First-principles data

## dicobalt hexacarbonyl tert-butylacetylene adsorbed on bare RuAl(110), associative (non-dissociative) adsorption at 1.00 nm⁻²
vdW-DF2 results
remark: the same calculation in r2SCAN+rVV10 missed its lab check; partly dissociated, with a bond stretched by over 18%; at best metastable, as a reacted form is lower in r2SCAN+rVV10
adsorption energy (negative if bound): -2.40 eV

## atomic H on H-precovered (10.2 nm⁻²) Co/Si-terminated CoSi(100), in-plane cell area 1.56 nm²
optB88-vdW//rev-vdW-DF2 results
remark: the same calculation in rev-vdW-DF2 missed its lab check on clean surfaces; the clean surface's cell may differ in width
change in adsorption energy from the clean surface (positive if weaker): 0.24 eV

## outward diffusion of O at the Si/Ti-terminated Ti5Si3(0001) surface, 2.1 O atoms/nm², from its most stable site 2.15 to 4.3 Å deep to that up to 2.15 Å deep
rev-vdW-DF2 results
remark: not checked against measurements
overall barrier (without zero-point energy): 2.68 eV
zero-point correction to the barrier: -0.01 eV
rate prefactor (300 °C): 5.6e+12 s⁻¹

## Sn substituting for Cu at the Σ5 (310)[001] symmetric tilt grain boundary in θ-CuAl2, Cu substitutional site, 2.0 Å off the boundary plane, 1 solute/0.91 nm²
r2SCAN results
remark: not checked against measurements
segregation energy from a substitutional site in bulk CuAl2 (negative if bound): -0.34 eV

## a-InGaZnO4 obtained at a quenching rate of 3 K ps⁻¹, O atom (of those within 4 Å) whose 1s level changes most at an O vacancy holding one H (charge -1; with two electrons trapped on metals)
r²SCAN ΔSCF results
remark: not checked against measurements; a learned potential made the glass; without the cell's charged background, about 0.2 eV higher per unit of positive charge; some sites may ionize in a larger cell; some sites include a lasting rearrangement of the glass; most sites are probably less stable than at charge +1
core-level O 1s binding-energy shift (relative to its element's mean in the defect-free film, mean over 29 sites): -0.39 eV
core-level O 1s binding-energy shift (relative to its element's mean in the defect-free film, lowest of 29 sites): -1.16 eV
core-level O 1s binding-energy shift (relative to its element's mean in the defect-free film, highest of 29 sites): 0.44 eV
core-level O 1s binding-energy shift (relative to its element's mean in the defect-free film, mean over the 3 sites where it's bonded to 2 Ga and 1 Zn): -0.28 eV
core-level O 1s binding-energy shift (relative to its element's mean in the defect-free film, mean over the 3 sites where it's bonded to 1 Ga and 2 Zn): -0.57 eV
core-level O 1s binding-energy shift (relative to its element's mean in the defect-free film, mean over the 4 sites where it's bonded to 1 In and 2 Ga): -0.34 eV

## amorphous indium-zinc oxide (1:2 In:Zn), Zn atom (bonded to 4 O; 3.98 Å from the defect) at an O vacancy (charge +2; the missing O was bonded to 1 In and 3 Zn; nearest metals Zn at 2.0 Å, Zn at 2.1 Å, Zn at 2.5 Å, In at 2.8 Å and In at 2.9 Å)
LAK on r²SCAN geometries results
remark: such values missed their lab check; a learned potential made the glass; includes a lasting rearrangement of the glass
quadrupole coupling C_Q of ⁶⁷Zn: 25.7 MHz

## aqueous reaction of H2SO5 with Ge(GeH3)2(OH)-GeH3 (a model cluster for germanium) that oxidizes the Ge–Ge bond, 3 extra waters included explicitly, relative to the preassociated etchant at 1 M, single-step oxidation path
ωB97M-V/C-PCM//B3LYP-D4 results
remark: this method missed its lab check
Gibbs energy of the reactant complex relative to the separated reactants (25 °C): 8.5 kJ/mol
Gibbs energy of the product complex relative to the separated reactants (25 °C): -373.0 kJ/mol

## single Sn adatom at a triangular-microfacet step edge (B step) on the (111) face of Au
transition-state theory on RPBE with r²SCAN+rVV10's prefactor results
remark: the same calculation in r2SCAN+rVV10 missed its lab check on barriers
rate per path of hopping along the step's foot (25 °C): 2.4e+08 s⁻¹
rate per path of hopping along the step's foot (100 °C): 1.4e+09 s⁻¹
rate per path of hopping along the step's foot (250 °C): 1e+10 s⁻¹
rate per path of hopping along the step's foot (400 °C): 3.1e+10 s⁻¹

## transition state for diffusion of H into the Mo/Si-terminated tetragonal MoSi2(110) surface, 1.9 hydrogen atoms nm⁻², on the path linking the energetically preferred surface and subsurface (to 2.15 Å depth) positions
rev-vdW-DF2 results
vibrational frequency of H in the fixed host (lower of two modes across the path): 928 cm⁻¹
vibrational frequency of H in the fixed host (higher of two modes across the path): 1939 cm⁻¹

## stibnite (Sb2S3), tantalum interstitial defect (Ta_{i})
r²SCAN+rVV10 with HSE06 band edges results
remark: a lower state may be missing; spin-orbit coupling matters here, and is left out; less sure for a partly filled d or f shell; an unsure finite-size correction
transition level above valence band (+5/+3): 1.01 eV
transition level below conduction band (+5/+3): 0.81 eV

## zinc-blende GaAs, iron interstitial defect (Fe_{i}), net spin moment: 4 μB for charge +2, 3 μB for charge +1, metastable defect configuration for charge +2
HISS results
remark: such values missed their lab check
vertical emission energy if radiative (electron capture at charge +2): 1.50 eV
vertical photoionization energy (hole release from charge +2): 0.22 eV

## MoO2F2 adsorbed on the Mo(110) surface precovered with 10.7 × 10^14 O atoms/cm², in-plane cell area 1.12 nm²
optB88-vdW//rev-vdW-DF2 results
remark: the same calculation in rev-vdW-DF2 missed its lab check on clean surfaces; the layer rearranges into a higher form than its reference, and a lower one may exist; it may split as it lands; the layer has a lower arrangement that the search missed
change in adsorption energy from the clean surface (positive if weaker): 1.59 eV

## polar orthorhombic (Pca21) Hf0.5Zr0.5O2 with Y on 6.25% of the cation sites and H on 3.12% of the anion sites, stress-free, one quasi-random Hf15Zr15Y2O62H2 cell, uniform polarization reversal through the tetragonal structure
LDA results
remark: the same calculation in r2SCAN+rVV10 missed its lab check; real films switch at far lower fields
intrinsic coercive field from the path's steepest slope (forward): 10.5 MV/cm
intrinsic coercive field from the path's steepest slope (backward): 10.2 MV/cm

## Q³ α-cristobalite SiO2(101) surface (4.9 SiOH nm⁻²), band of the umbrella of CH3 bonded to C (one mode per cell) at the reacting site after the step O-H* + Hf(MeCp)2Me(OMe) → O-Hf(MeCp)Me(OMe)* + MeCpH, in-plane cell area of 1.6 nm²
PBEsol results
remark: not checked against measurements; the product may have lower forms
infrared intensity (per cell, field normal to the surface): 1.0 km/mol

## the reaction WBr5(g) + 5/2 chd(g) → W(s) + 5/2 C6H6(g) + 5 HBr(g), chd: 1,3-cyclohexadiene
rev-vdW-DF2 results
remark: this method missed its lab check, putting depositions too far uphill
electronic reaction energy: 0.44 eV
reaction free energy with each gas at 1 bar (200 °C): -2.51 eV
reaction free energy with each gas at 1 bar (300 °C): -3.01 eV
reaction free energy with each gas at 1 bar (400 °C): -3.51 eV

## C (Fd-3m, #227), sulfur–boron defect pair (S_{C}–B_{C}), charge -1, atom: C with 3 C at 1.53 to 1.54 Å and 1 B at 1.55 Å, 1.5 Å from the defect
r²SCAN ΔSCF results
remark: such values missed their lab check; one k-point can split like atoms by about 0.3 eV
core-level C 1s binding-energy shift (relative to the perfect crystal): -1.98 eV
initial-state part of the C 1s shift (relative to the perfect crystal): -1.97 eV
final-state (screening) part of the C 1s shift (relative to the perfect crystal): -0.01 eV